Computed values

DD-r2SCAN gives the phosphorus-phosphorus pair (PSi–PSi) in α-quartz silicon(IV) oxide (P3_221) (net spin moment: 1 μB for charge -1, 0 μB for charge -2, metastable defect configuration for charge -1) (remark: one charge is never the lowest (negative U); one vibration describes it poorly; other motions may carry the capture; such barriers missed their lab check, and real ones can be far lower) a Marcus capture barrier (electron capture at charge -1) of 0.18 eV. r2SCAN gives a Ga atom (bonded to 4 O; 2.59 Å from the defect) at interstitial H (charge +1; as a hydroxyl; nearest metals Zn at 2.3 Å, Zn at 2.4 Å, Ga at 2.6 Å, Zn at 2.7 Å and Zn at 3.1 Å) in non-crystalline Ga-Zn oxide of metal composition Ga:Zn = 1:2 (remark: not checked against measurements; a learned potential made the glass; includes a lasting rearrangement of the glass; without the cell's charged background, about 0.2 eV higher per unit of positive charge; with the core hole its sign may differ) an initial-state Ga 1s binding-energy shift (relative to its element's mean in the defect-free film) of 0.36 eV and an initial-state Ga 1s binding-energy shift (relative to the same atom without the defect) of 0.15 eV. HSE06 gives C on O's site with added H near the interface of amorphous SiO2 on β-Ga2O3(-201) (site 3.2 Å deep in the β-Ga2O3 layer from interface 1) (remark: one site in one model; the passivant doesn't stay bonded at the defect; includes a wider rearrangement of the stack; an unsure charge correction; its depth differs with its charge; this method missed its lab check) a transition level above valence band of β-Ga2O3 (+7/-1) of 2.88 eV. r2SCAN+rVV10 gives the band of the antisymmetric Hf-O stretch of OH bonded to two Hf (mixed with the Hf-F stretch of F bonded to Hf and W; one mode per cell) at the reacting site after the step O-H* + WF6 → O-WF5* + HF on hydroxylated (-111) surface of monoclinic HfO2 with 2.3 terminal OH/nm² and 2.3 bridging OH/nm² (cell area 1.3 nm²) (remark: such values missed their lab check in r2SCAN+rVV10; other bonds also changed, which the equation doesn't show; the product may have lower forms; less sure, as it couples to atoms that were held) a harmonic wavenumber of 426 cm-1 and a harmonic wavenumber with D in place of H of 421 cm-1.